Calculated properties

At the optB88-vdW level, the point defect Al_In in rhombohedral Au5In in R32 (substituted fraction x = 1/4) (remark: doubtful) shows a density of states N(E) averaged over approximately EF ± 0.4 eV of 0.329 states/eV per atom. According to r2SCAN, the point defect v_Ni^{×} in hexagonal CaLaPt2Ni6B2 in P6/mmm (36-site supercell) has a density of states N(E) averaged over approximately EF ± 0.4 eV of 0.402 states/eV per atom. At the rVV10 level, the point defect v_Nb^{×} in monoclinic NbWS3Te in Pm (36-site supercell) shows a density of states N(E) averaged over approximately EF ± 0.4 eV of 0.513 states/eV per atom. According to PBEsol, tetragonal Ni8Cu in I4/mmm has a density of states N(E) averaged over approximately EF ± 0.4 eV of 1.474 states/eV per atom, a near-EF spin polarization of -65.02 % and a largest on-site spin moment of 0.626 μ_B.